Calculated properties

According to PET-OMat-S (machine-learned potential), monoclinic NiPd2Te4 [#12] has a frequency of the lowest Γ-point optical mode (negative values denote imaginary frequencies) of 49.85 cm⁻¹.
According to SCAN, the (010) orthorhombic Cd3STe2 surface [#44] (d_slab = 13.3 Å) has an ionization energy of 5.53 eV.
At the r²SCAN+rVV10 level, Sn2InSbTe5 [P21] shows a unit-cell edge length a of 4.324 Å, a b lattice parameter of 14.16 Å and a unit-cell parameter c of 9.976 Å.
At the DFT-r2SCAN level, substitutional Cd on the In site in monoclinic InAsS [#11] (site fraction 1/8) (remark: doubtful) shows an energy of substitution of 0.04 eV.
According to vdW-DF3-opt2, tetragonal NbHfCN [#99] has a density of states within about 0.4 eV of the Fermi energy of 0.352 states/eV per atom.
At the DFT-r2SCAN level, substitutional Ga on the Si site in tetragonal Zn2Rh4HfSi [#123] (site fraction 1/4) shows a unit-cell edge length a of 4.221 Å, a unit-cell parameter c of 6.278 Å, an average bond length at the dopant site (8 nearest neighbors) of 2.612 Å and an atomic volume change ΔΩ/Ω0 of 0.469 %.
At the PET-MAD-S 1.6 (machine-learned potential) level, a two-dimensional structure of hexagonal ditungsten trinitride (number of layers: 1) (remark: doubtful: it includes the strain energy of another functional's geometry) shows an enthalpy of formation of -0.21 eV per atom.
At the DFT-r2SCAN level, substitutional Li on the Ni site in rhombohedral NiLaO3 [#167] (site fraction 1/8) shows a density of states within about 0.4 eV of the Fermi energy of 0.099 states/eV per atom, a spin polarization near the Fermi level of 69.69 %, a total magnetization of the cell of 5 Bohr magnetons and a max. atomic spin moment ms of 1.055 Bohr magnetons.
According to r²SCAN+D3(BJ)-ATM, substitutional Rh on the In site in orthorhombic indium monosulfide [#58] (site fraction 1/16) (remark: doubtful: it relaxed to a cell whose proportions differ from the given one's by over 8%) has an energy of substitution of 1.31 eV.
According to DFT-PBEsol, orthorhombic Mo2WTaGe4Si4 [#44] has a density of states within about 0.4 eV of the Fermi energy of 0.276 states/eV per atom and a mixing energy relative to WMoGe2Si2 and TaMoGe2Si2 in the Amm2 structure of 1.779 meV per atom.
At the DFT-r2SCAN level, S substituting for P in Mg2Si2PAs3 [C2] (1 in 4) shows an energy of substitution of 0.42 eV.
According to DFT-r2SCAN, tetragonal Ag4V2Ti [#107] has a net magnetization of 0.68 μB/atom.
According to DFT-HSE06, the (10-10) hexagonal Al3NiY3Ge2 surface [#189] (d_slab = 17.9 Å) has a computed band gap of 0.00 eV.
At the DFT-PBEsol level, the (11-20) trigonal Bi2Zn2Ca surface [#164] (d_slab = 9.1 Å) shows a computed min. direct gap of 0.529 eV.
At the DFT-r2SCAN level, the (11-20) rhombohedral PtSrO3 surface [#148] (d_slab = 11.1 Å) shows a surface energy per unit area of 1.09 J/m².
At the DFT-r2SCAN level, substitutional Ni on the Mn site in monoclinic MnLi2Br5 [#8] (site fraction 1/4) shows an energy of substitution of 2.23 eV.